Simulation summary

Formula & Case & Method & Remark & Smallest bonded Pt–Pt distance [Å] & Maximum Pt–Pt bond length [Å] & Distance from surface Pt to the bonded C atom of the adsorbate [Å] \\
\hline
clean Pt(111) surface & surface Pt atom (bonded to 9 Pt, and to C of the adsorbate; 0.2 Å above the adsorbate-free surface's top heavy atom; one of 2 alike) beside reacted AlMe3 (split into CH3Al (on Pt) and 2 × CH3 (on Pt)), coverage 0.94 per nm² & r2SCAN+rVV10 & other products may be lower & 2.77 & 2.93 & 2.06 \\